hexagonal scandium phosphide (ScP) (space group #194), (11-20)-oriented surface, 5.5 Å film
functional: PBEsol
average distance from each atom to its closest neighbor: 2.524 angstrom
film thickness measured between the outermost atomic centers: 3.805 angstrom
minimum interatomic distance: 2.501 angstrom

tetragonal O2 Pb1 Sn1 (space group #99), two-dimensional (2D) nanosheet, 4 layers
functional: rev-vdW-DF2
average distance from each atom to its closest neighbor: 2.273 angstrom
thickness d from the bottommost to the topmost atom: 17.50 angstrom
mean interlayer distance: 5.038 angstrom